Simulation summary

We ran r²SCAN on an H atom (neighbours Ga at 1.70 Å (which has 4 O), Zn at 1.77 Å (3 O); nearest O at 2.57 and 2.57 Å) at interstitial H (charge -1; as H on metal; nearest metals Ga at 1.7 Å, Zn at 1.8 Å, Ga at 2.7 Å, Ga at 3.1 Å and In at 3.2 Å) in amorphous phase of In-Ga-Zn-O with 2:3:1 cation stoichiometry (remark: such values missed their lab check, which had only other elements; a learned potential made the glass; usually not the lowest form at this charge) and found that its quadrupole coupling C_Q of ²H is 0.065 MHz and its field-gradient asymmetry η is 0.14.
We ran LAK on r²SCAN geometries on an H atom (of a hydroxyl; nearest O at 0.977 and 1.82 Å; its O has Ga at 1.88 Å (which has 5 O), Ga at 1.88 Å (5 O)) at interstitial H (charge -1; as a hydroxyl; nearest metals Ga at 2.4 Å, Ga at 2.4 Å, Ga at 2.5 Å, In at 2.6 Å and Ga at 3.1 Å) in amorphous InGaO_x (In/Ga = 1/2) (remark: such values missed their lab check, which had only other elements; a learned potential made the glass; metals trap two of the electrons, and in HSE06 such forms are almost never as stable as charge +1; includes a lasting rearrangement of the glass) and found that its quadrupole coupling C_Q of ²H is 0.243 MHz and its field-gradient asymmetry η is 0.13.